Formula & Case & Method & Remark & Result \\
\hline
Si2H6 adsorbed on Si-terminated NiSi2(111) precovered with 3.3 acac per nm² & 1.54 nm² cell, acac: acetylacetonate & RPBE//rev-vdW-DF2 & the same calculation in rev-vdW-DF2 missed its lab check on clean surfaces; the clean surface's cell may differ in width & E$_{ads}$ − E$_{ads}$(clean surface), positive if weaker -0.23 eV \\
one yttrium atom on an unsupported 1H-MoS$_{2}$ monolayer with a pair of sulfur vacancies stacked directly above one another in the two faces & adsorption site, 79-atom periodic sheet & r2SCAN+rVV10 & - & absolute HOMO level on the vacuum scale, atom side -4.91 eV; LUMO energy relative to the vacuum level on the atom's side -4.29 eV \\